DFT results

Within r2SCAN, Ca6In5N [R-3c] is found to have an electrons per atom (filled shells, In 5s) of 1.4, a band centre from the Fermi level (filled shells, In 5s) of -5.16 eV, an electrons per atom (filled shells, In 5p) of 2.7, a band centre from the Fermi level (filled shells, In 5p) of -1.87 eV, an electrons per atom (filled shells, N 2p) of 4.9 and a band centre from the Fermi level (filled shells, N 2p) of -2.52 eV.

Within r2SCAN, CaMgNi [P-62m] is found to have a width of hyperbolic range of 0.00 eV and a mean interband ε2 from 800 to 2500 nm of 42.

Tl2InPuBr6 [P21/c] was studied in r²SCAN+U, where its other spins edge below the valence band top equals 0.27 eV and its other spins edge above the conduction band bottom equals 1.39 eV.

Within r2SCAN, CsKTcF6 [P-31c] is found to have an other spins edge below the valence band top of 2.74 eV and an other spins edge above the conduction band bottom of 1.38 eV.